Simulation summary

SnHfSe4 in Cmmm
functional: LDA (VWN)
average DOS within approximately ±0.2 eV of the Fermi level: 0.201 states/eV per atom

CuBaF3 in Pm-3m
functional: SevenNet-0 (machine-learned potential)
Voigt–Reuss–Hill shear modulus: 13.89 GPa
Hill Young's modulus E_H: 39.05 GPa
elastic stiffness c11: 99.44 GPa
elastic stiffness c12: 53.89 GPa
elastic stiffness c44: 9.86 GPa
Poisson's ratio from the Hill-averaged bulk and shear moduli: 0.406

HfSSe in P2/m
functional: PBE+D3(BJ)
volume per atom: 22.9 Å^3/atom

W3Mn in R-3m, on the lattice of W3Re
functional: r²SCAN
magnetic moment: 0.63 μB/atom

Al2Ni3P in R-3m
functional: GGA-PBE
formation energy: -0.50 eV atom⁻¹

ordered Hf0.5Zr0.5Cl4 in P2
functional: LDA
volume per atom: 24.3 Å^3/atom

NiSi in Fm-3m
functional: r²SCAN
D(E_F): 0.589 states/eV per atom
average v_F: 8.215 10⁵ m/s
structural energy difference relative to the Pnma form: 595.5 meV per atom

Pb2ZrTiO6 in Imm2, +1.5% shear strain between [010] and [001]
functional: WC
computed energy gap: 2.33 eV